DFT results

Compound & Space group & System & Functional & Result \\
\hline
Hf4MoWSi4 & P4/m & - & r²SCAN+SOC & ΔE_f -0.78 eV per atom \\
rhombohedral calcium nitride & #167 & Bi substituting for Ca (Bi(Ca)), sublattice concentration 1/18 & r²SCAN & lattice parameter a 6.166 Å; c-axis length 16.66 Å; mean distance between the dopant and its 4 nearest neighbours 2.623 Å; lattice volume change on a per-atom basis 0.817 % \\